Calculated properties

amorphous SiO$_{2}$ with 4.1 OH/nm², reaction [C6H5O3P]H* + MoO2Cl2 → [C6H5O3P]MoO2Cl* + HCl at a full inhibitor layer of phenylphosphonic acid (bound by PhPO3H2 + OH* → PC6H6O3* + H2O; 3.4 per nm²), less one molecule per cell,, 1.45 nm² periodic slab, gas held at 10 Pa by transition-state theory on optB88-vdW//r2SCAN+rVV10 (remark: not checked against measurements; a chelated product may be lower; one patch of a glass that a learned potential made; the slab has a lower form; with estimated vibrations) -> log10 of the site-normalized net reaction rate in s⁻¹ at 250 °C, with competing channels neglected 3.2, log10 of the site-normalized net reaction rate in s⁻¹ at 400 °C, with competing channels neglected 2.4, log10 of the site-normalized net reaction rate in s⁻¹ at 550 °C, with competing channels neglected 1.8
amorphous HfO$_{2}$ with 6.7 OH/nm², reaction C2H6ClOSi* + H* → C2H7ClOSi at a full inhibitor layer of dichlorodimethylsilane (bound by SiMe2Cl2 + H* → SiC2H6Cl* + HCl; 3.3 per nm²), 1.19 nm² supercell by transition-state theory on HSE06-D3(BJ)//r2SCAN+rVV10 (remark: r2SCAN+rVV10 missed its lab check on layers' densities and losses; one patch of a glass that a learned potential made; the loss may only thin the layer; the saddle may be that of another motion) -> log10 of the site-normalized net reaction rate in s⁻¹ at 150 °C, with competing channels neglected 0.3, log10 of the site-normalized net reaction rate in s⁻¹ at 250 °C, with competing channels neglected 4.0, log10 of the site-normalized net reaction rate in s⁻¹ at 350 °C, with competing channels neglected 6.4, log10 of the site-normalized net reaction rate in s⁻¹ at 450 °C, with competing channels neglected 8.0
clean (100)-oriented TiN surface, reaction [C6H5N]H* + ZnEt2 → [C6H5N]ZnEt* + C2H6 (ZnEt2 = diethylzinc) at a full inhibitor layer of aniline (bound by aniline → C6H6N* + ½ H2; 4.5 per nm²), less one molecule per cell,, 1.78 nm² periodic slab, gas held at 10 Pa by transition-state theory on r2SCAN+rVV10 (remark: not checked against measurements; its electronic state is in doubt; with estimated vibrations) -> log10 of the site-normalized net reaction rate in s⁻¹ at 150 °C, with competing channels neglected -7.6, log10 of the site-normalized net reaction rate in s⁻¹ at 250 °C, with competing channels neglected -6.1, log10 of the site-normalized net reaction rate in s⁻¹ at 350 °C, with competing channels neglected -5.0
wurtzite CoO(0001) with 5.7 bridging OH per nm² (a model of cobalt's native oxide), carrying the product of O-H* + Mo(NtBu)2(NMe2)2 → O-Mo(NtBu)2(NMe2)* + HNMe2, reaction Mo(NtBu)2(NMe2)* + H2 → MoH(NtBu)(NHtBu)(NMe2)*, 1.40 nm² periodic slab, gas held at 10 Pa by transition-state theory on HSE06-D3(BJ)//r2SCAN+rVV10 (remark: not checked against measurements; the product can fall back, so it assumes a further step that takes 1 s; the reference surface relaxed to a lower form) -> log10 of the site-normalized net reaction rate in s⁻¹ at 150 °C, with competing channels neglected -10.8, log10 of the site-normalized net reaction rate in s⁻¹ at 250 °C, with competing channels neglected -10.2, log10 of the site-normalized net reaction rate in s⁻¹ at 350 °C, with competing channels neglected -10.3, log10 of the site-normalized net reaction rate in s⁻¹ at 450 °C, with competing channels neglected -10.4
W(110) + (2×1)-O(3-fold hollow) at θ = 1/2, reaction MoO2Cl2 → MoOCl2* + O*, 1.13 nm² periodic slab, gas held at 10 Pa by transition-state theory on rev-vdW-DF2//r2SCAN+rVV10 (remark: this method missed its lab check on sticking probabilities; a bond of the adsorbed molecule is much longer than in the gas; a higher saddle may lie on the way; a structure isn't fully relaxed; the path was followed in a higher electronic state; the product can fall back, so it assumes a further step that takes 1 s; with estimated vibrations) -> log10 of the site-normalized net reaction rate in s⁻¹ at 150 °C, with competing channels neglected 1.9, log10 of the site-normalized net reaction rate in s⁻¹ at 250 °C, with competing channels neglected 1.6, log10 of the site-normalized net reaction rate in s⁻¹ at 350 °C, with competing channels neglected 1.5, log10 of the site-normalized net reaction rate in s⁻¹ at 450 °C, with competing channels neglected 0.5
clean (111) surface of copper, reaction C2F3O2* + H2O → CF3COOH + OH* at a full inhibitor layer of CF3COOH (bound by CF3COOH → C2O2F3* + ½ H2; 6.1 per nm²), 1.48 nm² periodic slab, gas held at 10 Pa by transition-state theory on rev-vdW-DF2//r2SCAN+rVV10 (remark: r2SCAN+rVV10 missed its lab check on layers' densities and losses; includes a rearrangement of the surface) -> log10 of the site-normalized net reaction rate in s⁻¹ at 150 °C, with competing channels neglected 0.2, log10 of the site-normalized net reaction rate in s⁻¹ at 250 °C, with competing channels neglected 0.3, log10 of the site-normalized net reaction rate in s⁻¹ at 350 °C, with competing channels neglected 0.4, log10 of the site-normalized net reaction rate in s⁻¹ at 450 °C, with competing channels neglected 0.5
bare Ru(0001), reaction [C9H22NO3Si]* + Ru(tmm)(CO)3 → [C9H22NO3Si]Ru(tmm)(CO)2* + CO (Ru(tmm)(CO)3 = tricarbonyl(trimethylenemethane)ruthenium) at a full inhibitor layer of (3-aminopropyl)triethoxysilane (bound by APTES → SiC9H22NO3* + ½ H2; 1.3 per nm²), 1.57 nm² cell, gas at 10 Pa by transition-state theory on rev-vdW-DF2//r2SCAN+rVV10 (remark: not checked against measurements; from a constrained structure, not a true saddle; the final products' energy is unknown; with estimated vibrations) -> log10 of the site-normalized net reaction rate in s⁻¹ at 150 °C, with competing channels neglected -24.0, log10 of the site-normalized net reaction rate in s⁻¹ at 250 °C, with competing channels neglected -19.6, log10 of the site-normalized net reaction rate in s⁻¹ at 350 °C, with competing channels neglected -16.6
a-Si$_{3}$N$_{4}$ with an areal density of 4.3 per nm² for NH$_{2}$ and 4.3 per nm² for NH, reaction N-H* + APTES → N-Si(OEt)2(C3H8N)* + EtOH (APTES = (3-aminopropyl)triethoxysilane), 1.16 nm² periodic slab, gas held at 10 Pa by transition-state theory on HSE06-D3(BJ)//r2SCAN+rVV10 (remark: r2SCAN+rVV10 missed its lab check on sticking probabilities; a higher saddle may lie on the way; an unconfirmed saddle; an upper limit; crowded by its periodic images; from a constrained structure, not a true saddle; its edge-sharing tetrahedra may be unusually reactive; one patch of a glass that a learned potential made; the slab has a lower form; with estimated vibrations) -> log10 of the site-normalized net reaction rate in s⁻¹ at 150 °C, with competing channels neglected -5.4, log10 of the site-normalized net reaction rate in s⁻¹ at 250 °C, with competing channels neglected -5.1, log10 of the site-normalized net reaction rate in s⁻¹ at 350 °C, with competing channels neglected -5.0
non-crystalline Al$_{2}$O$_{3}$ with an areal fluorine density of 7.2 atoms nm⁻², reaction F* + MoCl5 → Cl* + MoFCl4 at a full inhibitor layer of aniline (bound by aniline → aniline*; 0.9 per nm²), 1.11 nm² periodic slab, gas held at 10 Pa by transition-state theory on optB88-vdW//r2SCAN+rVV10 (remark: not checked against measurements; from a constrained structure, not a true saddle; one patch of a glass that a learned potential made; the products lie above the transition state; the slab has a lower form; with estimated vibrations) -> log10 of the site-normalized net reaction rate in s⁻¹ at 250 °C, with competing channels neglected 1.9, log10 of the site-normalized net reaction rate in s⁻¹ at 400 °C, with competing channels neglected 1.2, log10 of the site-normalized net reaction rate in s⁻¹ at 550 °C, with competing channels neglected 0.7